Calculated properties

| Formula | Space group | Theory | Result |
|---|---|---|---|
| Sc<sub>4</sub>MnAl<sub>3</sub> | Pmmm | r²SCAN | magnetic moment 0.0 μB/atom |
| rock-salt VN | Fm-3m | r²SCAN | Bader volume averaged over V sites 7.5 Å^3; Bader volume averaged over N sites 10.3 Å^3 |
| Hf<sub>2</sub>Pd<sub>2</sub>Zn<sub>3</sub> | C2/m | r²SCAN | mean net atomic charge of Hf from Bader analysis 1.62 e; mean net atomic charge of Pd from Bader analysis -1.37 e; mean net atomic charge of Zn from Bader analysis -0.16 e |
| MoO(PO4) | Cc | r²SCAN+U shifted to the HSE06 gap | calculated offset of the absorption onset above the band gap 1.01 eV; energy at which direct absorption first reaches 10 per micrometre 3.80 eV; optical absorption coefficient for vertical transitions at a wavelength of 589 nm 0.00 per μm; photovoltaic efficiency limit of a 0.5 μm film from direct optical transitions 6.2 % |
| Sr<sub>2</sub>U<sub>3</sub>S<sub>8</sub> | C2/m | r²SCAN+rVV10 | ΔH<sub>f</sub> -2.0 eV/atom |
| RaFe<sub>2</sub>F<sub>7</sub> | P-1 | r²SCAN+U | Bader volume averaged over Ra sites 26.8 Å^3; Bader volume averaged over Fe sites 8.4 Å^3; Bader volume averaged over F sites 13.7 Å^3 |
| MoNi<sub>4</sub>Rh | F-43m | r²SCAN | μ_Mo -0.04 μ_B; μ_Ni 0.41 μ_B; μ_Rh 0.24 μ_B |
| Cu(AsF<sub>6</sub>)<sub>2</sub> | P-1 | r²SCAN+U+rVV10 | mean net atomic charge of Cu from Bader analysis 1.53 e; mean net atomic charge of As from Bader analysis 3.26 e; mean net atomic charge of F from Bader analysis -0.67 e |
| Sr<sub>2</sub>Au<sub>5</sub>Al<sub>3</sub> | Ibam | r²SCAN | N(E<sub>F</sub>) including spin-orbit coupling 0.39 per eV per atom |
| Li<sub>3</sub>Cu<sub>2</sub>Ge<sub>2</sub> | R-3m | r²SCAN | volume-specific absorption cross-section σ<sub>abs</sub>/V of a small sphere in H₂O (400–700 nm) 26 μm²/μm³; volume-specific absorption cross-section σ<sub>abs</sub>/V of a small sphere in H₂O (700–1350 nm) 5.0 μm²/μm³ |
| Sr<sub>2</sub>Mn<sub>2</sub>CmO<sub>7</sub> | I4mm | HSE | largest absolute local magnetic moment on Cm (within atomic spheres) 6.38 μ_B; largest absolute integrated magnetization in any Mn atomic sphere 3.11 μ_B |
| La<sub>2</sub>CuHfS<sub>5</sub> | Cmc2<sub>1</sub> | r²SCAN | V/N 21 Å³/atom |
| Ca<sub>4</sub>Ti<sub>4</sub>O<sub>11</sub> | Pm | r²SCAN+U | calculated direct-gap volume deformation potential a<sub>V</sub> 5.01 eV; logarithmic volume derivative of the magnetic moment 4.39; bulk modulus 142 GPa |
| Ca<sub>2</sub>Cu<sub>4</sub>ZnGa<sub>3</sub> | P-4m2 | r²SCAN | n(Ga 4p) per atom summed over filled states 3.0; E<sub>F</sub>-referenced center of mass of the occupied Ga 4p partial DOS -2.51 eV |
| Cr<sub>3</sub>RhP<sub>4</sub> | Pm | r²SCAN | rhodium electric field gradient (V<sub>zz</sub>) -1.95 ×10²¹ V/m²; η of the EFG at Rh 0.00 |
| MoB<sub>2</sub>O<sub>6</sub> | Ibam | r²SCAN shifted to the HSE06 gap | energy at which direct absorption first reaches 1 per micrometre 3.97 eV; calculated offset of the absorption onset above the band gap 0.01 eV; energy at which direct absorption first reaches 10 per micrometre 4.24 eV; optical absorption coefficient for vertical transitions at a wavelength of 589 nm 0.00 per μm; photovoltaic efficiency limit of a 0.5 μm film from direct optical transitions 0.0 % |
| CuCoAs<sub>2</sub>O<sub>7</sub> | P1 | r²SCAN+U | n(As 4p) per atom summed over filled states 1.2; barycentre of the filled part of the As 4p band referenced to the valence band edge E<sub>v</sub> -5.90 eV; n(O 2p) per atom summed over filled states 5.0; barycentre of the filled part of the O 2p band referenced to the valence band edge E<sub>v</sub> -3.63 eV |
| Ba<sub>8</sub>Sb<sub>4</sub>H<sub>2</sub>O | I4/mmm | r²SCAN+rVV10 | C11 71.2 GPa; C12 20.7 GPa; C13 17.8 GPa; C33 74.6 GPa; C44 17.5 GPa; C66 26.6 GPa |
| HfNb<sub>3</sub>V<sub>8</sub> | P3m1 | r²SCAN | V/N 15 Å³/atom |
| ScNiRuIn | Pmmm | r²SCAN | indium electric field gradient (V<sub>zz</sub>) -8.71 ×10²¹ V/m²; η of the EFG at In 0.33; magnitude of e²qQ/h at the In site 162 MHz; highest ν<sub>NQR</sub>(In) 26.8 MHz |
| Sr<sub>2</sub>Pd<sub>3</sub>GaAl<sub>4</sub> | P-4m2 | r²SCAN | closest Pd–Al contact distance 2.55 Å; closest Ga–Al contact distance 2.59 Å; closest Sr–Al contact distance 3.33 Å |
| Ca2MgWO6 | P21/c | r²SCAN | closest W–O contact distance 1.92 Å; closest Mg–O contact distance 2.06 Å; closest Ca–O contact distance 2.33 Å |
| Ca<sub>2</sub>Pt<sub>4</sub>Ge<sub>3</sub>P | P-4m2 | r²SCAN | calcium electric field gradient (V<sub>zz</sub>) -0.38 ×10²¹ V/m²; η of the EFG at Ca 0.13; magnitude of e²qQ/h at the Ca site 0.374 MHz; highest ν<sub>NQR</sub>(Ca) 0.080 MHz; phosphorus electric field gradient (V<sub>zz</sub>) -3.34 ×10²¹ V/m²; η of the EFG at P 0.00 |
| Zr5Ga | Cmmm | r²SCAN | DOS at the Fermi level 1.10 per eV per atom |